compound; case; method; shortest Mo-W contact [Å]; nearest-neighbour Mo–Mo spacing (minimum) [Å]; Bader-analysis charge state of the molybdenum solute (negative = electrons gained) [e]; increase in normal expansion over the pure, solute-free grain boundary [Å]
Mo at the symmetric Σ5 (310)[001] tilt GB in W (bcc); W-site substitution, solute areal density 6.3 nm⁻²; DFT (r2SCAN); 2.55; 3.17; 0.12; -0.03